Calculated properties

CaWO4 [I41/amd]
functional: HSE06
calculated E_g^dir: 6.03 eV
calculated band gap with SOC: 6.02 eV
calculated direct band gap with SOC: 6.02 eV